{"formula": "IGZO (InGaZnO₄)", "sg": "P2/m, No. 10", "case": "Oᵢ–Al(Zn) pair, Ga and Zn ordered in rows, charge 0, spin 1/2, about C1 symmetry, nucleus: O with 2 Ga at 1.83 to 1.88 Å and 2 Zn at 2.05 to 2.25 Å, 2.49 Å from the atom with the most spin", "xc": "HSE06", "remark": "this charge is never the stable one", "net p spin on the atom (in its PAW sphere) [electrons]": 0.021}
{"formula": "EtCOOH adsorbed on α-cristobalite SiO2(101) with 2.4 OSiMe3 and 2.4 OH per nm²", "case": "not dissociated, surface concentration 0.61E14 cm-2", "xc": "HSE06-D3//r²SCAN+rVV10", "remark": "not checked against measurements; distant slab atoms move, so it may depend on the cell's size; one of several forms of this termination; at best metastable, as a reacted form is lower in r2SCAN+rVV10", "adsorption energy (negative if bound) [eV]": -0.84}
{"formula": "bare NiSi(010), in the setting Pnma, whose b is the shortest axis", "case": "butanethiol adsorbed, 1.13 nm² cell", "xc": "r²SCAN+rVV10", "remark": "not checked against measurements; the slab has a lower form", "molecular adsorption energy (negative if bound) [eV]": -1.36}
{"formula": "aqueous oxidation of the Si-Si bond of SiH(GeH3)2-SiH3 (a cluster model of SiGe) by HO2⁻", "case": "3 additional explicit water molecules, 1 M etchant, stepwise oxidation", "xc": "PBE0-D3(BJ)/SMD//B3LYP-D4", "remark": "this method missed its lab check", "Gibbs energy barrier at 25 °C (largest rise from the reactants or any minimum reached first) [kJ/mol]": 49.7, "log10 of the Eyring rate per bond in s⁻¹ (25 °C, 1 mol/L of etchant)": 4.1}
{"formula": "(0001)-oriented β-Si₃N₄ with 6.0 NH₂ and 6.0 NH surface species per nm²", "case": "band of the antisymmetric Si-N stretch of N bonded to two C and Si (one mode per cell) at the reacting site after the step N-H* + SiMe2(NMe2)2 → N-SiMe(NMe2)2* + CH4, slab model with a cell area of 1.5 nm²", "xc": "rev-vdW-DF2", "remark": "not checked against measurements; the product may have lower forms", "infrared intensity (per cell, field normal to the surface) [km/mol]": 0.4}
{"formula": "disilicon dinitride oxide (Si₂ON₂)", "sg": "Cmc2₁, No. 36", "case": "Ti(Si) center, chemical potentials referenced to the elemental phases", "xc": "rev-vdW-DF2 with HSE06 band edges", "remark": "not checked against measurements", "formation energy with Fermi level in mid gap [eV]": 0.12, "most stable charge with Fermi level in mid gap [e]": 0.00}
{"formula": "germanium (Ge)", "sg": "Fd3̄m, No. 227", "case": "(111) coherent twin boundary, compressed by 3% perpendicular to the plane, with the work term for that constant stress included, periodic images 35 Å apart", "xc": "TASK on r²SCAN geometries", "remark": "not checked against measurements; a shift away from the gap comes only from the repetition", "calculated band gap narrowing [eV]": 0.048, "valence band edge relative to the perfect crystal's [eV]": -0.006, "conduction band edge relative to the perfect crystal's [eV]": -0.054}
{"formula": "OH⁻ formation from gaseous Mn(OH)₂ by electron-induced ion-pair dissociation, leaving Mn(OH)⁺", "xc": "B2GP-PLYP-D3(BJ)//ωB97X-D3(BJ)", "remark": "not checked against measurements", "thermochemical threshold energy at 0 K [eV]": 10.07}
{"formula": "gaseous SiBr2I2", "case": "10 Pa mixed with 100 Pa of N₂", "xc": "unimolecular rate theory on CCSD(T)//PBE0-D3(BJ)", "remark": "the same calculation in ωB97M-V missed its lab check on main-group rates", "log10 of an upper bound on the total one-step unimolecular decomposition rate in s⁻¹ (100 °C)": -22.7, "log10 of an upper bound on the total one-step unimolecular decomposition rate in s⁻¹ (200 °C)": -14.9, "log10 of an upper bound on the total one-step unimolecular decomposition rate in s⁻¹ (300 °C)": -10.0, "log10 of an upper bound on the total one-step unimolecular decomposition rate in s⁻¹ (400 °C)": -6.6, "temperature at which an upper bound on the total one-step unimolecular decomposition rate reaches 0.01 s⁻¹ [°C]": 625}
{"formula": "Cl-covered Si(111)", "case": "reaction AsH3(g) + Cl* → AsH2* + HCl(g) (exchange with a surface group; the two bonds swap partners) at a surface Si atom, 1.15 nm² cell", "xc": "transition-state theory on HSE06-D3(BJ)//r²SCAN+rVV10 with a ωB97M-V cluster correction", "remark": "not checked against measurements", "log10 of the rate of crossing the barrier in s⁻¹ (from the gas at 1 Torr, per free site, 400 °C)": -16.7, "log10 of the rate of crossing the barrier in s⁻¹ (from the gas at 1 Torr, per free site, 600 °C)": -12.4, "log10 of the rate of crossing the barrier in s⁻¹ (from the gas at 1 Torr, per free site, 800 °C)": -9.6, "log10 of the rate of crossing the barrier in s⁻¹ (from the gas at 1 Torr, per free site, 1000 °C)": -7.7}
{"formula": "Zn(Me-amd) adsorbed on Ru(0001)", "case": "Me-amd: N,N'-dimethylacetamidinate", "xc": "rev-vdW-DF2", "remark": "some starts fell apart, so it may be short-lived", "shortest bond from adsorbate Zn to surface Ru [Å]": 2.52, "shortest bond from adsorbate N to surface Ru [Å]": 2.10, "longest C-N bond length within the adsorbate [Å]": 1.47, "C-C bond length within the adsorbate [Å]": 1.51, "Zn-N bond length within the adsorbate [Å]": 2.26}
{"formula": "the gas-phase ion-pair formation e⁻ + La(iPr-fmd) → La⁺ + iPr-fmd⁻ + e⁻", "case": "iPr-fmd: N,N'-diisopropylformamidinato", "xc": "ωB97M-V//ωB97X-D3(BJ)", "remark": "not checked against measurements; a ground state's spin is unsure; an atom's spin-orbit lowering may be too small", "thermochemical threshold energy at 0 K [eV]": 8.03}